{"formula": "Fe3Co2Ir3", "sg": "Pmmm", "case": "193Ir Mössbauer spectrum", "xc": "DFT (r2SCAN)", "mean isomer shift δ with respect to metallic iridium [mm/s]": 0.50}
{"formula": "SrNb2O6", "sg": "P6_3/mcm, #193", "xc": "DFT (r2SCAN)", "pressure coefficient of the band gap dE_g/dP [meV/GPa]": -3.8, "calculated change in band gap per unit volumetric strain [eV]": 0.35, "calculated aV (lowest direct gap) [eV]": -0.41, "B [GPa]": 92.2}
{"formula": "ZnSc6Se3S2", "sg": "C2/m, #12", "xc": "DFT (r2SCAN)", "occupation n_3d per Zn atom": 9.9, "normalized first moment of the occupied Zn 3d projected density of states about EF [eV]": -7.45, "occupation n_3d per Sc atom": 2.0, "normalized first moment of the occupied Sc 3d projected density of states about EF [eV]": -2.87, "occupation n_4p per Se atom": 4.8, "normalized first moment of the occupied Se 4p projected density of states about EF [eV]": -4.89}
{"formula": "Ce2Ru2Pb", "sg": "Cmmm, #65", "xc": "DFT (r2SCAN)", "450 nm reflectance [%]": 56, "550 nm reflectance [%]": 58, "633 nm reflectance [%]": 60, "650 nm reflectance [%]": 60}